Simulation summary

Cs₂CeSc₂Se₆ in C2/m by r²SCAN+rVV10 => volume 32.2 Å³ per atom
La2CuAg3 in Fmmm by r²SCAN => width of hyperbolic range 0.00 eV, mean interband ε2 from 800 to 2500 nm 41